DFT results

compound, symmetry, theory, result
CoRu5Ga6, "Immm, No. 71", r2SCAN meta-GGA, "electrons per atom (filled shells, Co 3d) 7.9; band centre from the Fermi level (filled shells, Co 3d) -1.59 eV; electrons per atom (filled shells, Ru 4d) 7.5; band centre from the Fermi level (filled shells, Ru 4d) -2.07 eV; electrons per atom (filled shells, Ga 4s) 0.9; band centre from the Fermi level (filled shells, Ga 4s) -7.48 eV"
Sr3NI3, "C2/m, No. 12", r2SCAN+rVV10, "electrons per atom (filled shells, N 2p) 4.9; band centre from the valence band top (filled shells, N 2p) -0.17 eV; electrons per atom (filled shells, I 5p) 5.7; band centre from the valence band top (filled shells, I 5p) -3.18 eV"
Sr2ZnIn7, "P-4m2, No. 115", r2SCAN meta-GGA, "electrons per atom (filled shells, Zn 3d) 10; band centre from the Fermi level (filled shells, Zn 3d) -7.54 eV; electrons per atom (filled shells, In 5s) 1.1; band centre from the Fermi level (filled shells, In 5s) -5.99 eV; electrons per atom (filled shells, In 5p) 2.4; band centre from the Fermi level (filled shells, In 5p) -2.98 eV"
Mg6In12Sn, "R-3m, No. 166", r2SCAN meta-GGA, "electrons per atom (filled shells, Sn 5p) 3.3; band centre from the Fermi level (filled shells, Sn 5p) -2.62 eV"
FePt2Zn, I4/mmm, r2SCAN meta-GGA, "electrons per atom (filled shells, Fe 3d) 6.5; band centre from the Fermi level (filled shells, Fe 3d) -4.10 eV; electrons per atom (filled shells, Pt 5d) 9.2; band centre from the Fermi level (filled shells, Pt 5d) -3.91 eV; electrons per atom (filled shells, Zn 3d) 10; band centre from the Fermi level (filled shells, Zn 3d) -7.67 eV"
NaCaYCdF8, "I-4m2, No. 119", r2SCAN meta-GGA, "electrons per atom (filled shells, Y 4d) 0.9; band centre from the valence band top (filled shells, Y 4d) -2.24 eV; electrons per atom (filled shells, Cd 4d) 10; band centre from the valence band top (filled shells, Cd 4d) -4.53 eV; electrons per atom (filled shells, F 2p) 5.7; band centre from the valence band top (filled shells, F 2p) -1.44 eV"
Ta4AlB, "P4/mcc, No. 124", r2SCAN meta-GGA, "electrons per atom (filled shells, Ta 5d) 4.0; band centre from the Fermi level (filled shells, Ta 5d) -2.23 eV; electrons per atom (filled shells, Al 3p) 2.4; band centre from the Fermi level (filled shells, Al 3p) -3.16 eV; electrons per atom (filled shells, B 2p) 2.6; band centre from the Fermi level (filled shells, B 2p) -3.54 eV"
K2Fe2O(AsO4)2, Pnma, r2SCAN+U, "electrons per atom (filled shells, K 3p) 6.0; band centre from the valence band top (filled shells, K 3p) -11.82 eV; electrons per atom (filled shells, Fe 3d) 5.6; band centre from the valence band top (filled shells, Fe 3d) -6.06 eV; electrons per atom (filled shells, As 4s) 0.5; band centre from the valence band top (filled shells, As 4s) -9.06 eV"